tetragonal BaO2 (I4/mmm, No. 139) | optB88-vdW | directionally averaged hole effective mass (harmonic mean) 3.105 m_0
TaAlO4 (C2/m, No. 12), -1.5% uniaxial strain along [010] | DFT-r2SCAN (remark: doubtful) | average electron effective mass 1.29 m_0